Simulation summary

AuTh₂(110) surface (space group I4/mcm, #140), outermost layer half a plane of Th, subsurface Th | r2SCAN | surface formation energy: 1.36 J/m^2
O₆Rh₂Sr(101̄0) surface (space group P3̄1m, #162), outermost layer half a plane of SrO₂, subsurface Rh | r2SCAN | surface formation energy: 1.11 J/m^2
LaSi₂SrZn₂(101̄0) surface (space group P3̄m1, #164), outermost layer ZnSi, subsurface SrLa | r2SCAN | surface formation energy: 1.54 J/m^2
molybdenum sulfide selenide(0001) surface (space group P3̄m1, #164), outermost layer Se, subsurface Mo | r2SCAN+rVV10 | surface formation energy: 0.20 J/m^2
Pt₅SiSn(112) surface (space group P4/mmm, #123), outermost layer 2 Pt, subsurface PtSnSi | r2SCAN | surface formation energy: 1.60 J/m^2
bunsenite (nickel oxide), (210) surface plane, outermost layer NiO, subsurface NiO | r2SCAN+U | surface formation energy: 1.73 J/m^2
Ca₂Ni₇(0001) surface (space group R3̄m, #166), outermost layer half a plane of Ni, subsurface Ca | r2SCAN | surface formation energy: 1.23 J/m^2
Ge₄La₃Ni₄(107) surface (space group Immm, #71), outermost layer Ni, subsurface Ni and 2 Ge | r2SCAN | surface formation energy: 1.07 J/m^2
inverse spinel magnesium gallate(100) surface (space group P4₁22, #91), outermost layer half a plane of Ga₂O₄, subsurface MgGa₃O₄ | r2SCAN | surface formation energy: 1.72 J/m^2
fluorite-type PtSn2 (space group Fm-3m), (111) surface, ending in Sn over Pt | r2SCAN | surface formation energy: 0.56 J/m^2
CoTa₂(101) surface (space group I4/mcm, #140), outermost layer Ta, subsurface Co | r2SCAN | surface formation energy: 3.02 J/m^2
CN₂Ti₃(010) surface (space group Immm, #71), outermost layer CN2Ti3, subsurface CN2Ti3 | r2SCAN | surface formation energy: 1.60 J/m^2
LuSn2 (space group Cmcm), (021) surface, ending in Sn over Sn and Lu | r2SCAN | surface formation energy: 0.90 J/m^2
Tb₃Tl₅(111) surface (space group Cmcm, #63), outermost layer Tb, subsurface Tb and 2 Tl | r2SCAN | surface formation energy: 0.80 J/m^2
Sr2Co(BO3)2 (space group C2/m), (20-1) surface, ending in O over B | r2SCAN+U | surface formation energy: 1.02 J/m^2
Hf₃O₈Ti(102̄) surface (space group P1̄, #2), outermost layer 5 O, subsurface Hf₂O | r2SCAN | surface formation energy: 1.61 J/m^2